r2SCAN+SOC run on RuSe6Ti3 (R-3) finished: magnetic anisotropy constant = 0.021 MJ/m³, magnetic anisotropy energy = 0.0085 meV per magnetic atom
DFT-HSE06 run on AsIn2LiSe2 (I-4m2) finished: calculated least direct gap = 1.46 eV, calculated band gap with spin-orbit coupling = 1.34 eV, calculated least direct gap with spin-orbit coupling = 1.34 eV
r2SCAN+U run on Ca2ScWO6 (P21/c) finished: bulk modulus = 164 GPa
r2SCAN+rVV10 run on BaCu2Se6Te2 (P-1) finished: elastic constant (C24) = 1.5 GPa, elastic constant (C25) = 3.2 GPa, elastic constant (C26) = 1.2 GPa, elastic constant (C34) = 6.9 GPa, elastic constant (C35) = -9.6 GPa, elastic constant (C36) = -9.4 GPa
DFT-r2SCAN run on MnSb (manganese antimonide) (Pmma) finished: states at Fermi level with spin-orbit coupling = 0.47 per eV per atom
r2SCAN+U run on Co2F9Rb3 (C2) finished: hole mass (along a) = 29 m_e
DFT-r2SCAN run on C6Mn12Y (R-3m) finished: nearest neighbours (Mn–C) = 2.03 Å, nearest neighbours (Y–C) = 2.98 Å
DFT-r2SCAN run on Hf2Be2Tl (Cmmm) finished: states at the Fermi level = 0.42 per eV per atom
r2SCAN+rVV10 run on C7H10ClN3O3S (P-1) finished: field gradient Vzz (S) = -0.63 ×10²¹ V/m², field gradient's asymmetry (S) = 0.73, quadrupole coupling size (S) = 1.06 MHz, highest NQR line (S) = 0.575 MHz, field gradient Vzz (Cl) = 35.8 ×10²¹ V/m², field gradient's asymmetry (Cl) = 0.17
DFT-r2SCAN run on GeO8RuY2 (C2) finished: electrons per atom (filled shells, Y 4d) = 1.1, band centre from the valence band top (filled shells, Y 4d) = -3.72 eV, electrons per atom (filled shells, Ge 4s) = 0.5, band centre from the valence band top (filled shells, Ge 4s) = -7.35 eV, electrons per atom (filled shells, Ge 4p) = 0.9, band centre from the valence band top (filled shells, Ge 4p) = -4.44 eV
r2SCAN+rVV10 run on Bi3InS6 (Cmc2_1) finished: bulk over shear modulus = 3.01, longitudinal sound speed = 3.64 km/s, transverse sound speed = 1.75 km/s, mean sound speed = 1.97 km/s, Debye temperature = 200 K, minimum lattice thermal conductivity = 0.46 W/(m K)
DFT-r2SCAN run on In2TiO5 (indium titanate) (Pnma) finished: hole mass (along a) = 3.4 m_e, hole mass (along b) = 4.5 m_e, hole mass (along c) = 18 m_e
DFT-HSE06 run on MgCoF4 (I41md) finished: calculated band gap = 5.19 eV
DFT-r2SCAN run on Ba2DyO6Re (Fm-3m) finished: shear modulus = 70.2 GPa, Young's modulus = 183 GPa, Poisson ratio = 0.31, density = 8.12 g/cm³, hydrostatic bulk modulus = 157 GPa, universal anisotropy index = 0.10
r2SCAN+rVV10 shifted to the HSE06 gap run on C16H20O2P2 (P2_1/c) finished: refractive index at 589 nm (at 44° from a) = 1.61, refractive index at 589 nm (at 29° from c) = 2.02, refractive index at 589 nm (along b) = 2.05
r2SCAN+rVV10 run on Ag3CsTe4Zr (P2_1/m) finished: volume = 33.1 Å³/atom